First-principles data

According to r2SCAN+rVV10, a surface Al atom (bonded to 6 Ru and 4 Al, and to N of the adsorbate; level with the adsorbate-free surface's top heavy atom) beside intact adsorbed pyrrole on clean RuAl(110) (at a coverage of 1.00/nm²) has a length of the shortest aluminum–ruthenium bond of 2.57 Å, a longest Al-Ru bond distance of 2.66 Å, a lower end of the Al–Al bond-length range of 2.95 Å, an Al-Al bond length (max) of 3.00 Å and a bond length between surface Al and adsorbate N of 2.03 Å.